{"formula": "GaSb", "case": "Ge substitutional on Ga (Ge_Ga)", "xc": "DD-RSH-CAM", "d_min(Ge–Sb), q = +1 [Å]": 2.65, "Ge off-site displacement, q = +1 [Å]": 0.02, "d_min(Ge–Sb), q = 0 [Å]": 2.68, "Ge off-site displacement, q = 0 [Å]": 0.07}